With r²SCAN+rVV10, we obtain for the rhombohedral Ge3 Pt4 Sb2 Te3(10-11) surface (#146) (remark: may be polar) a surface formation energy of 1.1 J/m².

Calculations on orthorhombic Bi2 S3 (#62) with Meep, on r²SCAN with the gap of HSE06 yield a wire grid polarizer contrast ratio at 193 nm of 14.6 dB and a pass-axis transmittance of the wire grid at 193 nm of 30 %.

With r²SCAN, intrinsic part, bands filled at 300 K, we obtain for cubic Bi2 Cd1 (#205) (remark: two meshes differ by 13) a r2SCAN spin Hall conductivity with spin polarization parallel to the spin current of 10 ħ/e S/cm.

Calculations on the (010) surface of Zn3V2O8 (Cmce) with r²SCAN yield a surface formation energy of 0.8 J/m².

Calculations on monoclinic B2 O47 Si18 Zn8 (#5) (gap: HSE06, wavelength: 355, thickness: 500) with r²SCAN yield a calculated Kane energy at the minimum direct band gap of 0.95 eV.

With r²SCAN+rVV10, we obtain for orthorhombic Ge1 Pt1 Se1 (#29) a formation enthalpy of -0.6 eV per atom.

With GGA-PBEsol, we obtain for hexagonal N6 Nb5 (#193) a formation enthalpy of -1.3 eV per atom.

With r²SCAN+U, we obtain for rhombohedral O13 Ti8 (#148) a maximum local magnetic moment of 0.63 μ_B, a saturation magnetic polarisation J_s of 0.00 T and an energy of the lowest non-ferromagnetic order relative to the ferromagnetic state of -7 meV per magnetic atom.

Calculations on Y2Th2N3 (R-3m) with r²SCAN (remark: the magnetic order is undecided) yield a maximum local magnetic moment of 0.10 μ_B, a saturation magnetic polarisation J_s of 0.08 T and a modulus of the electron spin polarization P(E_F) of 49 %.

With HSE, we obtain for clausthalite (PbSe) a valence-band N_v*K* at the HSE06 level of 3.0, a HSE06 hole effective mass along the lightest direction of 0.07 m₀, a HSE06 hole effective mass along the heaviest direction of 0.07 m₀, a smallest HSE06-calculated vertical energy distance from the hole band to the next band near the VB edge of 1.58 eV, an assured hole Fermi surface complexity factor (HSE06) of 3.0 and an assured DOS mass m_d* for holes from HSE06 of 0.16 m₀.

Calculations on Ca2InGa2GeSi2O12F (P21/m) with r²SCAN yield a ρ_calc of 4.49 g/cm^3, an energy above the convex hull of competing phases of 27 meV/atom and an E_coh of 5.54 eV per atom.

With Boltzmann equation in r²SCAN, we obtain for cristobalite-type BAsO4 (I-4) (temperature: 300) a Tr(κ_L)/3 at 300 K from DFT (r2SCAN) and the Boltzmann transport equation of 42.59 W/(m K), a smallest principal value of the lattice thermal conductivity tensor at 300 K calculated with the r²SCAN functional of 37.5 W/(m K), a κ_L,max/κ_L,min at 300 K (r2SCAN, BTE) of 1.20, a ⟨Γ/ω⟩ (phonon BTE, r2SCAN, 300 K) of 0.69 % and a r2SCAN BTE coherent share of κ_lat at 300 K of 0.23 %.

With Boltzmann equation in PET-MAD, on a structure that the potential relaxed and DFT didn't, we obtain for orthorhombic Be7 N6 Si1 (#21) (temperature: 300) a direction-averaged lattice thermal conductivity at 300 K from the phonon BTE with a machine-learning interatomic potential of 54.57 W/(m K), a BTE-calculated κ_latt in the direction of easiest heat flow at 300 K (ML interatomic potential) of 62.54 W/(m K), a min. principal κ_L (300 K, BTE, MLIP) of 46.89 W/(m K), a ratio of maximum to minimum directional lattice thermal conductivity at 300 K from the Boltzmann transport equation with a machine learning interatomic potential of 1.33, an isotopically pure mean κ_L at 300 K (MLIP, BTE) of 55.01 W/(m K) and an average phonon broadening relative to mode frequency at 300 K from the BTE with a machine-learning force field of 0.47 %.

With r²SCAN, we obtain for orthorhombic Ba4 Cs1 Nb3 O18 Sr1 Ta3 (#25) a polarization contrast in reflectance at 633 nm of 8 points and an a* minus b* in the CIE L*a*b* colour space of 40.

With r²SCAN+rVV10, we obtain for hexagonal S2 Se2 V1 W1 (#187) a calculated bandgap of 0.1 eV.

Calculations on orthorhombic Ca1 Ge2 O5 (#55) with HSE yield a calculated bandgap of 4.9 eV.

Calculations on orthorhombic Bi1 Fe2 Gd1 O6 (#31) with HSE06, on the structure from r²SCAN, of the electrons alone, at long wavelengths yield a Δn (HSE06) of 0.022 and a n_HSE06 of 2.451.

Calculations on hexagonal H1 K1 (#194) with HSE yield a highest Γ-point phonon frequency without LO–TO splitting (HSE06) of 787 cm^-1, a HSE06 integrated intensity of the strongest infrared band of 1911 km/mol per formula unit, a HSE06 total integrated infrared absorption intensity per unit volume of 63.27 km/mol per Å³, a HSE06 intensity of the strongest IR band as a share of the total IR intensity of 66 % and a wavenumber of the most intense infrared band calculated with HSE06 of 440 cm^-1.

Calculations on orthorhombic Be1 P1 Rb1 (#62) with r²SCAN+rVV10 yield a formation enthalpy of -0.6 eV per atom.

With r²SCAN+U, we obtain for 9R-BaMnO3 a formation enthalpy of -2.5 eV per atom.

Calculations on orthorhombic Ba1 O8 Ru2 (#70) with r²SCAN (remark: the magnetic order is undecided) yield a maximum local magnetic moment of 0.38 μ_B, a saturation magnetic polarisation J_s of 0.13 T and an energy of the lowest non-ferromagnetic order relative to the ferromagnetic state of 3 meV per magnetic atom.

With an independent-particle absorption spectrum (r²SCAN+rVV10, shifted to HSE06's gap), we obtain for Ga5As5H5IBr4 (Cm) a calculated optical absorption edge minus bandgap of 0.02 eV, a birefringence value (Δn) at λ = 589 nm of 0.529 and an index of refraction at 589 nm of 2.67.

With HSE, we obtain for cubic B6 H24 La1 Y1 (#202) a calculated smallest direct gap of 5.99 eV and a calculated band gap with SOC of 5.96 eV.

Calculations on tetragonal La2 Se4 Sr1 (#122) with HSE yield a calculated smallest direct gap of 2.65 eV, a ρ_calc of 5.94 g/cm^3 and an energy above the convex hull of competing phases of -5 meV/atom.

Calculations on rhombohedral B1 Mo1 O3 (#167) with a learned potential, quasi-harmonic to first order, on a structure that the potential relaxed and DFT didn't yield an axial thermal expansivity (1/c)(dc/dT) at 300 K from an ML potential of 9.5 ppm/°C.

Calculations on Be2InGa3Sn2As8 (P-4) (donors: 5, acceptors: 5, bias: 0.3) with HSE06 with spin-orbit coupling, on the junction's k-mesh yield a calculated band gap of the junction material with spin-orbit coupling of 1.23 eV.

Calculations on AlSb (F-43m) with a fit to the RPA's screening (on r²SCAN's bands) yield a reciprocal screening length of 1.12 Å⁻¹.

With r²SCAN, we obtain for the rocksalt YN(100) surface an ionization potential (IP) of 3.3 eV.

With r²SCANh, we obtain for Cs7Li4TlTa4O16 (Pm) a mean atomic volume of 20 Å³ per atom.

With phonons alone in r²SCAN, at 300 K, we obtain for V2Be3Si (P63/mmc) an electron MFP at 300 K from r²SCAN of 14.9 nm.

Calculations on zeta-Ta4C3 (R-3m) (spin-orbit: if heavy) with the Boltzmann equation for a metal (on r²SCAN's electron-phonon coupling, with PBEsol's spin-orbit correction) yield a resistivity due to phonon scattering at 300 K, calculated with the r2SCAN functional and any correction for spin-orbit interaction of 24.47 μΩ-cm, a lowest principal value of ρ_e-ph at 300 K from r2SCAN with any correction for spin-orbit interaction of 20.43 μΩ-cm, a resistivity anisotropy ρ_max/ρ_min (r2SCAN, with any spin-orbit correction) of 1.98, an electron mean free path λ at 300 K (r2SCAN, with any SOC correction) of 9.3 nm, an electron momentum relaxation time at 300 K (Drude model) of 13.7 fs and an electrical resistivity of a square nanowire 8 nm wide at 300 K (r2SCAN, with any SOC correction) of 40.1 μΩ-cm.

With r²SCAN, we obtain for tetragonal Ge1 O2 Sc2 Si1 (#115) a ρ_calc of 4.03 g/cm^3, an energy above the convex hull of competing phases of 119 meV/atom, an E_coh of 5.94 eV per atom and an electronic DOS g(E_F) of 0.17 per eV per atom.